We ran r2SCAN ΔSCF on r2SCAN+rVV10 geometries on a Si atom (in Cl2Si; bonded to 2 Cl, and to 2 N of the surface) of the adsorbed product of the step N-H* + N-SiCl3* → (N)2SiCl2* + HCl (earlier: SiCl4 binds at N-H and loses Cl as HCl) on NH₂/NH-terminated β-Si₃N₄(0001) with 6.0 NH₂ nm⁻² and 6.0 NH nm⁻² (areal coverage of 0.67 per square nanometer) (remark: not checked against measurements; the product may have lower forms) and found that its Si 2p3/2 binding energy shift relative to Si bonded to 4 Cl in gas-phase SiCl₄ is -3.79 eV, its Si 2p3/2 BE shift, initial-state part (reference: Si bonded to 4 Cl in gas-phase SiCl₄) is -2.59 eV and its Si 2p3/2 core-level shift minus its initial-state part, relative to Si bonded to 4 Cl in gas-phase SiCl₄ is -1.20 eV.

When a Si atom (bonded to N and 3 C) of intact adsorbed SiMe3(NMe2) on non-crystalline Al₂O₃ carrying 7.2 OH per nm² of surface (areal coverage of 0.90 per square nanometer) is calculated with PBEsol ΔSCF on r2SCAN+rVV10 geometries (remark: not checked against measurements; one small patch, and a learned potential made the glass; the surface is metastable, as it has a lower form), the binding-energy shift ΔEB of the Si 2p3/2 level from that of Si bound to N and 3 C in gaseous (CH3)3SiN(CH3)2 is 0.39 eV.

We ran HSE06 ΔSCF on r2SCAN+rVV10 geometries on a Si atom (in Cl3Si2; bonded to Si, and to 3 O of the surface) of the adsorbed product of the step O-H* + (O)2Si(SiCl3)Cl* → (O)3Si(SiCl3)* + HCl (earlier: Si2Cl6 binds at O-H and loses Cl as HCl, then the grafted group loses Cl as HCl to another O-H; SiCl3 = trichlorosilyl) on non-crystalline SiO₂ carrying 4.1 OH per nm² of surface (areal coverage of 0.69 per square nanometer) (remark: not checked against measurements; one small patch, and a learned potential made the glass; the surface is metastable, as it has a lower form; the product may have lower forms) and found that its Si 2p3/2 binding energy shift relative to Si bonded to 3 Cl and Si in gas-phase Si₂Cl₆ is -0.43 eV.

We ran PBEsol ΔSCF on r2SCAN+rVV10 geometries on a Si atom (in SiH3; bonded to 3 H, and to Si of the surface) of reacted SiH4 (split into SiH3 (on Si) and H (on Si)) on clean Si(100)-p(2×2) surface with asymmetric dimers (areal coverage of 0.85 per square nanometer) (remark: not checked against measurements; other products may be lower) and found that its Si 2p3/2 binding energy shift relative to Si bonded to 4 H in gas-phase SiH₄ is -1.90 eV.

We ran RPBE ΔSCF on r2SCAN+rVV10 geometries on a Si atom (in Cl2Si; bonded to 2 Cl, and to O and Ru of the surface) of reacted SiCl4 (split into Cl2Si (on O and Ru) and 2 × Cl (on Ru)) on Ru(0001) with one hcp-bound O atom per four top-layer Ru atoms (2×2 periodicity) (areal coverage of 0.99 per square nanometer) (remark: not checked against measurements; other products may be lower) and found that its EB(Si 2p3/2) + Φ(adsorbate-free surface) − EB(Si 2p3/2 of Si bonded to 4 Cl in gas-phase SiCl₄) is -4.12 eV.

We ran RPBE ΔSCF on r2SCAN+rVV10 geometries on a Si atom (in C2H7NSi; bonded to H and N, and to 2 Ru and Al of the surface) of reacted SiH3(NMe2) (split into C2H7NSi (on Al and Ru) and 2 × H (on Ru)) on clean (110) surface of RuAl (areal coverage of 1.00 per square nanometer) (remark: not checked against measurements; other products may be lower) and found that its core-level Si 2p3/2 binding-energy shift (relative to Si bonded to 3 H and N in gaseous SiH3(NMe2), after adding the adsorbate-free surface's work function) is -2.76 eV.

When a Si atom (in SiH; bonded to H, and to 3 Ir of the surface) of reacted SiH2I2 (split into SiH (on Ir), H (on Ir) and 2 × I (on Ir)) on bare Ir(111) (coverage 0.98 per nm²) is calculated with r2SCAN ΔSCF on r2SCAN+rVV10 geometries (remark: not checked against measurements; other products may be lower), the work-function-corrected Si 2p3/2 BE shift (adsorbate-free surface Φ added) relative to Si coordinated by 2 H and 2 I in gas-phase SiH₂I₂ is -2.90 eV, the Si 2p3/2 initial-state CLS (vs. Si bonded to 2 H and 2 I in gas-phase SiH₂I₂, adsorbate-free surface work function added) is -0.02 eV and the final-state (screening) part of the Si 2p3/2 shift (relative to Si bonded to 2 H and 2 I in gaseous SiH2I2, after adding the adsorbate-free surface's work function) is -2.88 eV.

We ran r2SCAN ΔSCF on r2SCAN+rVV10 geometries on a Si atom (bonded to 2 H and 2 I, and to O of the surface) of intact adsorbed SiH2I2 on clean surface of InGaZnO₄ in the amorphous phase (areal coverage of 0.86 per square nanometer) (remark: not checked against measurements; one small patch, and a learned potential made the glass; at best metastable, as a reacted form is lower) and found that its Si 2p3/2 core-level shift relative to Si bonded to 2 H and 2 I in gas-phase SiH₂I₂ is 0.09 eV, its ΔEB(Si 2p3/2), initial-state part (vs. Si bound to 2 H and 2 I in gas-phase SiH₂I₂) is 1.32 eV and its Si 2p3/2 binding energy shift due to final-state effects (reference: Si attached to 2 H and 2 I in an isolated SiH₂I₂ molecule) is -1.23 eV.

We ran RPBE ΔSCF on r2SCAN+rVV10 geometries on a Si atom (bonded to N and 3 C) of intact adsorbed SiMe3(NMe2) on bare Cu(111) (coverage 1.14 per nm²) (remark: not checked against measurements; the hole is probably overscreened in this small cell) and found that its core-level Si 2p3/2 binding-energy shift (relative to Si bonded to N and 3 C in gaseous SiMe3(NMe2), after adding the adsorbate-free surface's work function) is -0.12 eV.

When a Si atom (bonded to N and 3 C) of intact adsorbed SiMe3(NMe2) on F-terminated m-HfO₂(1̄11) (18.3 F nm⁻²) (areal coverage of 0.76 per square nanometer) is calculated with r2SCAN ΔSCF on r2SCAN+rVV10 geometries (remark: not checked against measurements; the surface is metastable, as it has a lower form; a bond of the surface opens), the binding-energy shift ΔEB of the Si 2p3/2 level from that of Si bound to N and 3 C in gaseous (CH3)3SiN(CH3)2 is 2.23 eV, the initial-state part of the Si 2p3/2 shift (relative to Si bonded to N and 3 C in gaseous SiMe3(NMe2)) is 3.06 eV and the final-state (screening) part of the Si 2p3/2 shift (relative to Si bonded to N and 3 C in gaseous SiMe3(NMe2)) is -0.83 eV.

We ran r2SCAN ΔSCF on r2SCAN+rVV10 geometries on a Si atom (bonded to 3 Cl, and to Ti of the surface) of intact adsorbed Si2Cl6 on clean (100) surface of TiN (areal coverage of 0.86 per square nanometer) (remark: not checked against measurements; partly dissociated, with a bond stretched by over 18%) and found that its EB(Si 2p3/2) + Φ(adsorbate-free surface) − EB(Si 2p3/2, Si bonded to 3 Cl and Si in Si₂Cl₆ gas) is -4.77 eV, its Si 2p3/2 BE shift due to initial-state effects (reference: Si attached to 3 Cl and one other Si in an isolated Si₂Cl₆ molecule, after addition of the work function of the surface without adsorbate) is -2.32 eV and its final-state contribution to the Si 2p3/2 core-level shift relative to Si bonded to 3 Cl and Si in gas-phase Si₂Cl₆ after adding the work function of the adsorbate-free surface is -2.45 eV.

When a Si atom (in H7NSi3; bonded to 3 H and N) of reacted trisilylamine (split into H7NSi3 (on Co and Si), H (on Co) and H (on Co and Si)) on CoSi₂(111) (bare, Si-Co-Si termination) (areal coverage of 0.91 per square nanometer) is calculated with r2SCAN ΔSCF on r2SCAN+rVV10 geometries (remark: not checked against measurements; other products may be lower), the shift in Si 2p3/2 binding energy from that of Si bonded to 3 H and N in SiH₃(NSi₂H₆) vapor, after adding the surface's pre-adsorption work function is -0.83 eV, the initial-state part of the Si 2p3/2 shift (relative to Si bonded to 3 H and N in gaseous SiH3(NSi2H6), after adding the adsorbate-free surface's work function) is 1.18 eV and the final-state (screening) part of the Si 2p3/2 shift (relative to Si bonded to 3 H and N in gaseous SiH3(NSi2H6), after adding the adsorbate-free surface's work function) is -2.01 eV.

When a Si atom (in SiH3; bonded to 3 H, and to 2 Ni and Si of the surface) of reacted SiH3Cl (split into SiH3 (on Ni and Si) and Cl (on Si)) on pristine (010) facet of Pnma NiSi (smallest lattice constant b) (areal coverage of 0.89 per square nanometer) is calculated with PBEsol ΔSCF on r2SCAN+rVV10 geometries (remark: not checked against measurements; the thin slab distorts; the surface is metastable, as it has a lower form; other products may be lower), the shift in Si 2p3/2 binding energy from that of Si bonded to 3 H and Cl in SiH₃Cl vapor, after adding the surface's pre-adsorption work function is -3.11 eV.

When a Si atom (bonded to O and 3 C) of intact adsorbed SiMe3(OMe) on bare Mo(110) (coverage 0.89 per nm²) is calculated with RPBE ΔSCF on r2SCAN+rVV10 geometries (remark: not checked against measurements; the hole is probably overscreened in this small cell), the core-level Si 2p3/2 binding-energy shift (relative to Si bonded to O and 3 C in gaseous SiMe3(OMe), after adding the adsorbate-free surface's work function) is -0.08 eV.